Computed values

Formula  Symmetry  Case  Method  Remark  Ionization potential (IP) [eV]  experimental value
WMoS3Se  Cm  sheet, 1 layer  HSE06@PBE  doubtful  6.0  -
Ga6Te2Se3S  -  2D sheet  PBE  -  5.6  -
In3P2As  Imm2  (010) surface, 18.9 Å film  PBEsol  -  5.0  -
KMgAs  P4/nmm, No. 129  (100) surface, 4.6 Å thick film  PBE  -  2.7  -
Mo3S4Se2  Cm, No. 8  2D sheet, 2L  PBE+D3(BJ)  doubtful  5.7  -
WSSe  P-3m1, No. 164  2D sheet, 1L  r2SCAN  doubtful  5.2  -
ordered Cd0.4Zn0.6S  R3m, No. 160  (11-20) surface, 7.8 Å thick film  PBEsol+D3(BJ)  -  6.3  -
germanium (Ge)  -  (110) surface, H-capped slab of thickness 6.0 Å  SCAN  -  4.8  -
MoSSe  P-3m1  sheet, 1 layer  r2SCAN  doubtful  5.4  -
caesium hexafluoroantimonate (CsSbF6)  R-3, No. 148  (11-20) surface, 7.6 Å thick film  optB88-vdW  -  9.6  -
wurtzite zinc monosulfide  P63mc, No. 186  (10-10) surface, 13.3 Å thick film  PBE0@PBE  -  7.2  ZnS (phase not stated): ionisation energy 7.5 eV
ordered Cs0.5Rb0.5H  R-3m, No. 166  (11-20) surface, 4.4 Å thick film  WC  -  3.2  -
TiGeO4  Cmmm, No. 65  (010) surface, 16.3 Å thick film  HSE06  -  8.7  -
half-Heusler LiCdAs  F-43m  (110) surface, 8.9 Å film  PBEsol+D3(BJ)  -  4.2  -
ordered Sc0.5Al0.5N  C2/m, No. 12  (010) surface, 4.5 Å thick film  PBEsol  -  3.8  -
Ge2BiSbTe5  Cm, No. 8  (010) surface, 12.3 Å thick film  RPBE  -  4.6  -